- tetragonal Ta5Ga2As (space group I4/mcm): r²SCAN+rVV10 majority-minus-minority spin polarisation of the current 0.00 %, root-mean-square Fermi speed ⟨v_F²⟩^(1/2) 4.96 10⁵ m/s, smallest unscreened plasma frequency for any polarisation direction 2.54 eV, ρ0λ 36.7 10⁻¹⁶ Ω m², best-axis ρλ product 36.3 10⁻¹⁶ Ω m², ρλ figure of merit along the least favorable axis 37.5 10⁻¹⁶ Ω m²
- L12 NbAl3: r²SCAN+rVV10 majority-minus-minority spin polarisation of the current 0.00 %, root-mean-square Fermi speed ⟨v_F²⟩^(1/2) 6.31 10⁵ m/s, smallest unscreened plasma frequency for any polarisation direction 5.76 eV, ρ0λ 9.9 10⁻¹⁶ Ω m², best-axis ρλ product 9.9 10⁻¹⁶ Ω m², ρλ figure of merit along the least favorable axis 9.9 10⁻¹⁶ Ω m²
- Zr4TaN4 (space group I4/m): r²SCAN majority-minus-minority spin polarisation of the current 0.00 %, smallest unscreened plasma frequency for any polarisation direction 2.86 eV, maximum plasma frequency over all directions 3.77 eV, ρ0λ 21.1 10⁻¹⁶ Ω m², best-axis ρλ product 18.3 10⁻¹⁶ Ω m², ρλ figure of merit along the least favorable axis 30.1 10⁻¹⁶ Ω m²
- orthorhombic Ca3Al2Ge2 (space group Immm): r²SCAN majority-minus-minority spin polarisation of the current 0.00 %, smallest unscreened plasma frequency for any polarisation direction 0.93 eV, maximum plasma frequency over all directions 3.16 eV, ρ0λ 38.2 10⁻¹⁶ Ω m², best-axis ρλ product 23.1 10⁻¹⁶ Ω m², ρλ figure of merit along the least favorable axis 299.8 10⁻¹⁶ Ω m²